We ran HSE06 on an O vacancy next to the H interstitial in hexagonal germanium dioxide (charge 0, spin 1/2, about C1 symmetry, nucleus: H with 1 O at 0.98 Å, part of the defect, 3.39 Å from the atom with the most spin) (remark: this charge is never the stable one) and found that its eigenvalue of A(¹H) closest to zero is -1.09 MHz, its intermediate-magnitude principal value of the ¹H hyperfine tensor is 1.86 MHz and its largest-magnitude eigenvalue of A(¹H) is -4.58 MHz.